Formula	Space group	System	Method	Remark	Result
SnBiSbS₄	-	2D sheet	HSEsol	-	computed Eg 1.02 eV
RbMnBr3	P63/mmc	spins alternating (0001) planes	LDA+U	doubtful: it includes the strain energy of another functional's geometry	total energy relative to the ferromagnetically initialized calculation -49.06 meV per Mn atom
NbMoS2Se2	P-6m2	-	PBE+D3(BJ)	-	density of states within about 0.2 eV of the Fermi energy 0.471 states/eV per atom
tetragonal NiCo₂Ti	P4/mmm	+1.6% biaxial strain in the (100) plane, other dimensions held	GGA-PBEsol	-	computed Eg 0.00 eV